DFT results

According to r2SCAN+rVV10 on rescaled r2SCAN geometries, He at a vacancy trap on the Ti sublattice of TiAlN2 [I4_1/amd] (remark: not checked against measurements; the lone vacancy reconstructs, with one Al atom moved from its own site to a site of Ti) has a log10 of the vacancy-to-host-atom ratio at which half of the helium is trapped at 100 °C of -55.1, a log10 of the vacancy-to-host-atom ratio at which half of the helium is trapped at 400 °C of -30.5 and a log10 of the vacancy-to-host-atom ratio at which half of the helium is trapped at 800 °C of -19.2.
At the RPBE on rescaled r2SCAN geometries level, He bound to a monovacancy in W [Pm-3n] (the lowest of the inequivalent W sites) (remark: not checked against measurements) shows a log10 of the vacancy-to-host-atom ratio at which half of the helium is trapped at 100 °C of -52.3, a log10 of the vacancy-to-host-atom ratio at which half of the helium is trapped at 400 °C of -28.6 and a log10 of the vacancy-to-host-atom ratio at which half of the helium is trapped at 800 °C of -17.5.
According to PBEsol on rescaled r2SCAN geometries, He trapped at a vacancy of Si in VSi2 [P6222] (remark: not checked against measurements) has a log10 of the vacancy-to-host-atom ratio at which half of the helium is trapped at 100 °C of -41.8, a log10 of the vacancy-to-host-atom ratio at which half of the helium is trapped at 400 °C of -23.3 and a log10 of the vacancy-to-host-atom ratio at which half of the helium is trapped at 800 °C of -14.6.
According to r²SCAN, He at a vacancy trap on the Co sublattice of CoSi [P2_13] (remark: not checked against measurements) has a log10 of the vacancy-to-host-atom ratio at which half of the helium is trapped at 100 °C of -51.1, a log10 of the vacancy-to-host-atom ratio at which half of the helium is trapped at 400 °C of -28.1 and a log10 of the vacancy-to-host-atom ratio at which half of the helium is trapped at 800 °C of -17.4.
At the r²SCAN level, He trapped at a vacancy of Ta in Ta2N [P-31m] (remark: not checked against measurements) shows a log10 of the vacancy-to-host-atom ratio at which half of the helium is trapped at 100 °C of -50.4, a log10 of the vacancy-to-host-atom ratio at which half of the helium is trapped at 400 °C of -28.0 and a log10 of the vacancy-to-host-atom ratio at which half of the helium is trapped at 800 °C of -17.5.